Pb1 Ta5 (Cmmm) by HSE06 hybrid DFT => volume 18.8 Å³ per atom
TiMoP (Pmmn) by MACE-MPA-0 (machine-learned potential) (remark: doubtful: it relaxed to a cell whose proportions differ from the given one's by over 8%) => volume 14.7 Å³ per atom